Ba3(BO3)2 in No. 12 was studied in DFT-r2SCAN, where its modulus of elasticity in shear equals 27.4 GPa, its Young's modulus (Y) equals 71.6 GPa, its Poisson's ratio σ equals 0.31, its crystallographic density D_x equals 5.09 g/cm3, its bulk modulus (K) equals 52.8 GPa and its universal elastic anisotropy (A_U) equals 2.3.